Calculated properties

[r2SCAN+rVV10] AsGaIn≡As• centre near the interface of Al2O3 on As-terminated In0.5Ga0.5As(001), 1.3 Å into the In0.5Ga0.5As from interface 1, the upper As-terminated (001) face of In0.5Ga0.5As against Al2O3, total charge 0, reaction: among the atoms of As-H + HCl, a step that breaks As-H and As-H and forms H-H (remark: one path at one site in one model; a more direct path may be much lower; not checked against measurements): forward barrier = 1.80 eV, reverse barrier = 1.04 eV
[RPBE] dangling bond on a silicon atom with two Si and one O nearest neighbors, in the vicinity of the HfSiO4/Si(001) interface, 0.7 Å into the Si from interface 1, the upper (001) face of Si against HfSiO4, total charge 0, reaction: Si-H + H′2 → Si-H′ + HH′ (remark: one path at one site in one model; the same calculation in HSE06 missed its lab check): forward barrier = 2.02 eV